{"compound": "VMo", "space_group": "Pm-3m", "system": "1 + 1 superlattice", "method": "OFR2", "volume [Å^3/atom]": 14.1}
{"compound": "YPt2B2C", "space_group": "I4/mmm", "method": "AM05+SOC", "remark": "doubtful: it includes the strain energy of another functional's geometry", "formation energy from the elements [eV per atom]": -0.61}
{"compound": "AgPdO2", "space_group": "Pmmm", "method": "r²SCAN", "volume [Å^3/atom]": 13.6}
{"compound": "BaTiTa2O8", "space_group": "P-3m1", "system": "on the lattice of BaTiV2O8", "method": "PET-OMAD-S (machine-learned potential)", "lowest ω_opt(Γ) (< 0 if imaginary) [cm-1]": -126.5}
{"compound": "Li12BiSb3", "space_group": "Pm-3m", "method": "MACE-MPA-0 (machine-learned potential)", "G_VRH [GPa]": 27.20, "modulus of elasticity (Hill average) [GPa]": 63.58, "highest Γ-point phonon frequency of the simulation cell [cm-1]": 368.2, "mixing energy relative to Li3Sb and Li3Bi in the Fm-3m structure [meV/atom]": 2.001, "Hill-averaged Poisson ratio": 0.169}
{"compound": "HfNi5", "space_group": "Cmmm", "system": "-3% biaxial strain in the (100) plane", "method": "r2SCAN+SOC", "remark": "doubtful: the average over energy may be far from the value at the Fermi level itself, and can even change the other way", "electronic DOS in a window of about ±0.2 eV centered on the Fermi energy [states/eV per atom]": 0.942}
{"compound": "MoP", "space_group": "P-6m2", "method": "MS2", "formation energy from the elements [eV per atom]": -0.59}
{"compound": "Mg2NiAg", "space_group": "Fm-3m", "method": "r2SCAN+rVV10", "formation energy from the elements [eV per atom]": -0.08}
{"compound": "MoNi3Zn2", "space_group": "P4/mmm", "method": "GGA-PBEsol", "bulk modulus K [GPa]": 197}
{"compound": "VMoSb4", "space_group": "Cm", "method": "AM05", "calculated bandgap [eV]": 0.00}
{"compound": "MgZn2S3", "space_group": "R3m", "method": "GGA-PBEsol", "formation energy from the elements [eV per atom]": -1.01}
{"compound": "HfTi2C3", "space_group": "P3m1", "method": "MS0", "formation energy from the elements [eV per atom]": -0.21}